WV4 in R-3m
functional: r2SCAN
mean atomic volume: 13.8 Å^3/atom